Pt3Au2Cu (space group No. 164), -0.5% axial strain in the [1-100] direction
functional: SevenNet-l3i5 (machine-learned potential)
remark: without LO-TO splitting
highest zone-center phonon frequency: 223 cm⁻¹

WC-type ZrS, ε_biax = -2% in the (10-10) plane
functional: HISS
lowest optical phonon at the zone centre (negative if imaginary): 351.7 cm⁻¹

HfZr2 (space group No. 189)
functional: r²SCAN
calculated band gap: 0.00 eV
measured: HfZr2 (phase not stated): band gap = 0 eV (a metal, no gap)

YZrIr2Al (space group No. 119)
functional: r2SCAN+rVV10
density of states within about 0.2 eV of the Fermi level: 0.707 states/eV per atom